DFT results

Q: What does DFT (r2SCAN) give for LaRh3B2 (lanthanum rhodium boride) (space group P6/mmm, hexagonal)?
A: The mismatch between the occupied Rh d states and those of Cu is 0.74 eV.